compound	system	theory	shortest hafnium–tungsten distance, from the molecule to the surface [Å]	vertical position of the precursor's Hf atom relative to the topmost non-hydrogen atom of the unperturbed layer, positive above [Å]	net molecular charge in the adsorbed state (Bader partitioning) [e]
pristine W(110)	tetrakis(dimethylamido)hafnium adsorbed on a full inhibitor layer of tris(dimethylamino)(methyl)silane (bound by SiMe(NMe2)3 → SiC5H15N2* + C2H6N*; 1.3 per nm²), less one molecule per cell,, 1.48 nm² cell	r2SCAN+rVV10	2.92	-1.1	-0.43